DFT results

Crystal, Symmetry, System, Method, Remark, Result
rhombohedral In2Ga2BAs5, No. 160, -, PET-MAD-S 1.6 (machine-learned potential), -, formation energy from the elements -0.16 eV atom⁻¹
In2Ga4N5As, P3, "neutral Ga interstitial, 36-atom cell, from the pure elements", r²SCAN+D3(BJ), -, defect formation enthalpy ΔH_f 5.96 eV
trigonal gallium aluminum arsenide GaAlAs2, No. 156, "Pb replacing Ga (site 1 of 3), substitution level 1/12", DFT (PBEsol), "doubtful: the moment doesn't fit the electron count, so bands are partly filled on this k-mesh", total spin magnetic moment of the cell 0.504 Bohr magnetons; largest atomic spin magnetic moment 0.041 Bohr magnetons
orthorhombic V3Rh5 intermetallic, No. 38, "neutral Rh vacancy (site 3 of 3), 32-atom host supercell, Rh-rich regime", AM05, doubtful: it includes the strain energy of another functional's geometry, defect formation enthalpy ΔH_f 3.22 eV
Cu4Si, I4/m, -, r²SCAN-L, -, V/N 11.8 Å³ per atom
tetragonal scandium iridium palladium silicide Sc2IrPd3Si4, No. 115, "neutral Ir vacancy, simulation box of 40 atoms", DFT (r2SCAN), -, mean radial shift ⟨Δr⟩ of the defect's first neighbours (negative if inward) 0.000 angstrom; max. displacement of host atoms 0.068 angstrom
Ge4SSe2Te, Pm, -, GW (G0W0 from r²SCAN), -, theoretical lowest direct band-gap energy E_dir 1.220 eV
L12 Pd3Sn, -, "Pt replacing Pd, substitution level 1/24", DFT (PBEsol), -, ΔE_sub 0.11 eV
CsCl-type nickel monoaluminide, -, "Si replacing Ni, substitution level 1/16", DFT (LDA), -, electronic DOS in a window of about ±0.4 eV centered on the Fermi energy 0.363 states/eV per atom
monoclinic V3SeS3, No. 8, -, DFT (PBEsol), -, electronic DOS in a window of about ±0.4 eV centered on the Fermi energy 0.578 states/eV per atom; spin polarization near the Fermi level 12.53 %; largest atomic spin magnetic moment 1.315 Bohr magnetons; energy relative to the composition-weighted average of V3Se4 and V3S4 in their C2/m forms -7.402 meV per atom
tetragonal yttrium palladium zinc germanide YPdZnGe2, No. 119, "Si replacing Ge, substitution level 1/10", DFT (PBEsol), -, electronic DOS in a window of about ±0.4 eV centered on the Fermi energy 0.221 states/eV per atom
Pb2STe, R-3m, "neutral Pb-on-Te antisite, 32-atom cell", r²SCANh, "doubtful: the moment doesn't fit the electron count, so bands are partly filled on this k-mesh", theoretical highest occupied to lowest unoccupied eigenvalue gap 0.000 eV; total spin magnetic moment of the cell 0.750 Bohr magnetons; largest atomic spin magnetic moment 0.173 Bohr magnetons
GeSi4C2, Cm, "As substituting for Si (site 5 of 8), 1 in 24", hybrid DFT (HSE06), -, electronic DOS in a window of about ±0.4 eV centered on the Fermi energy 0.143 states/eV per atom
wurtz-stannite Ag2CdGeS4, -, "W replacing Ag, substitution level 1/8", DFT (LDA), -, total spin magnetic moment of the cell 0.925 Bohr magnetons; largest atomic spin magnetic moment 0.503 Bohr magnetons
NiSi2, Fm-3m, "(311) surface, 19.5 Å film", DFT (r2SCAN), -, electronic DOS in a window of about ±0.2 eV centered on the Fermi energy 0.231 states/eV per atom
Heusler NbCo2Al, No. 225, "Zr replacing Nb, substitution level 1/8", DFT (r2SCAN), -, ΔE_sub -0.17 eV